DFT results

formula; symmetry; experimental value; theory; remark; energy of formation [eV/atom]
AgAu₃Hf; Amm2; -; HSE06; -; -0.26
AgAu₂Sn; Cmc2₁; -; r²SCAN+SOC; doubtful: it includes the strain energy of another functional's geometry; 0.02
ordered Cd₀.₅Zn₀.₅S₀.₅Se₀.₅; Pmn2₁; -; HSE06; -; -0.84
gamma-tungstia; -; formation enthalpy = -201.45 kcal/mol (298 K, yellow form); TPSS; doubtful: it includes the strain energy of another functional's geometry; -2.06
STa₃Te; Cmcm; -; rev-vdW-DF2; -; -0.48
LaAuAgGe2; I-4m2; -; PET-OMAD-S (machine-learned potential); -; -0.59
MgZr2ScRu2; I4mm; -; r²SCAN; -; -0.47
Cu₆Ge₂InY₆; C2/m; -; MS-B86bl; doubtful: it includes the strain energy of another functional's geometry; -0.46
C₃Ga₂N₃V₈; P3̄m1; -; r²SCAN; -; -0.83
K₄NiPdTe₄; C2/m; -; HSE06; doubtful: it includes the strain energy of another functional's geometry; -0.91
iridium(IV) oxide; P4₂/mnm; formation enthalpy = -242.7 kJ/mol (298.15 K); PBEsol; -; -0.88
ordered Al₀.₆In₀.₄As₀.₄Sb₀.₆; Cm; -; PBEsol; -; -0.17
As₂Ca₃P; P6̄2m; -; PBEsol; -; -1.10
ordered ZnSe₀.₅Te₀.₅; Cm; -; HSE06; -; -0.73
Ti3FeIr2; P4/mmm; -; BLYP; doubtful: it includes the strain energy of another functional's geometry; -0.72
O₈TaTiZr₂; C222; -; SevenNet-l3i5 (machine-learned potential); -; -3.09